- α-cristobalite SiO2(101) with 4.9 single silanols per nm², reaction O-Hf(C5H5)(NMe2)2* + O3 → O-Hf(C5H5)(NMe2)(NMeCH2-OOOH)* (oxidant's insertion; following O-H* + HfCp(NMe2)3 → O-Hf(C5H5)(NMe2)2* + HNMe2; the grafted Hf is bonded to one O of the surface), 1.63 nm² cell: rev-vdW-DF2//r2SCAN+rVV10 (remark: not checked against measurements; a barrierless path may exist; a higher saddle may lie on the way; a lower path may exist; an electron probably moves on adsorption; one determinant describes ozone poorly; the surface has already gained unpaired spins) activation energy from the adsorbed state 0.05 eV, energetic span δE, max(E_j − E_i) with state j after state i 0.05 eV
- fluorinated bixbyite In₂O₃(111), 3.4 bridging F nm⁻², after 3.4 O nm⁻² were each replaced by 2 F, reaction O(surface) + F2(g) → 2 F(surface) + 1/2 O2(g), lateral cell area of 1.78 nm²: RPBE//r2SCAN+rVV10 (remark: not checked against measurements; a rebuilt layer, which a real surface needn't reach) ΔE_r averaged over coverage from 0 to this value -3.82 eV